HSE06 hybrid DFT run on orthorhombic O6SSb2 in Ccce, no. 68, lattice parameters set to Sb2SeO6 values finished: mean NN distance = 1.807 Å, average of the 4 shortest interatomic distances from the S site = 1.477 Å
BLYP run on orthorhombic IrNiPd4 in Amm2, no. 38 finished: density of states within about 0.2 eV of the Fermi energy = 1.826 states/eV per atom, spin polarization ratio near the Fermi energy = -37.25 %, maximum spin magnetic moment on a single atom = 0.934 Bohr magnetons
CAM-B3LYP run on tetragonal CdSnTe4Zn2 in I-4, no. 82, biaxial ε∥ = +1.5%, (001) plane finished: calculated minimum direct energy gap = 4.288 eV
PET-OMAD-S (machine-learned potential) run on monoclinic Au3Pd7 in C2/m, no. 12 finished: mean atomic volume = 15 Å3/atom
DFT (PBEsol) run on B3NP2 in P3m1 finished: lowest Γ-point phonon frequency excluding acoustic modes (imaginary reported as negative) = 199.0 1/cm
PBEsol+DMFT run on tetragonal Ga3Ni12Os in P4/mmm, no. 123 finished: calculated band gap Eg = 0.0 eV
DFT (PBEsol) run on rhombohedral BiKSTe in R3m, no. 160, R3m ordering, 50% unlike pairs finished: calculated band gap Eg = 1.3 eV
DFT (PBEsol) run on Li2HfZr3N6 in Cm, at 6 GPa finished: calculated band gap Eg = 1.6 eV
PBEsol+DMFT run on hexagonal Ni7Sn in P-6m2, no. 187 finished: largest lasting magnetic moment of any d shell in the paramagnetic regime = 0.339 Bohr magnetons, largest equal-time local magnetic moment of any d shell = 1.046 Bohr magnetons, quasiparticle mass enhancement 1/Z = 2.092
HSE06 hybrid DFT run on orthorhombic MoNiPtV in Pmmm, no. 47 finished: calculated band gap Eg = 0.0 eV
r2SCAN meta-GGA run on monoclinic Co3Mo4Rh8Ru in Cm, no. 8 finished: volumetric mass density = 11.39 g/cm^3, mean NN distance = 2.625 Å, lattice parameter along the a axis = 10.77 Å, cell length b = 8.597 Å, unit-cell parameter c = 5.395 Å, cell angle beta (conventional cell) = 119.9 °
PET-OMAD-S (machine-learned potential) run on CuAsN2 in I-42d finished: B0 = 161 GPa
MACE-MPA-0 (machine-learned potential) run on tetragonal CrS4Ti4 in I4/m, no. 87 (remark: without LO-TO splitting) finished: top zone-centre optical mode = 286 1/cm
LAK run on tetragonal Co2Mo2W in I4mm, no. 107 finished: density of states within about 0.2 eV of the Fermi energy = 0.550 states/eV per atom, spin polarization ratio near the Fermi energy = -28.77 %, maximum spin magnetic moment on a single atom = 1.538 Bohr magnetons
HSE06+D3 run on monoclinic C20H18 in C2, no. 5 finished: d_min(C–first shell) = 1.082 Å, longest C–neighbour distance in the first coordination sphere = 1.506 Å
HSE06 hybrid DFT run on orthorhombic InN3W in Pmc21, no. 26, biaxial ε∥ = +1%, (001) plane finished: calculated band gap Eg = 1.8 eV